Task: estimate the r²SCAN+D3(BJ) result for an isolated sheet of Ag2HfCl6 [P-31m] (4 layers).
Answer: energy of cleavage 0.20 J m-2

Q: What does r²SCAN+rVV10 give for an isolated sheet of Bi2SSe2 [R3m] (3 layers)?
A: The energy of cleavage is 0.31 J m-2.